Computed values

Mo$_{2}$Ir$_{3}$Co$_{3}$ (Pm, #6) was studied in r²SCAN, where its minimum first-shell distance around Ir equals 2.577 Å and its maximum first-shell Ir–neighbour separation r$_{max}$ equals 2.773 Å.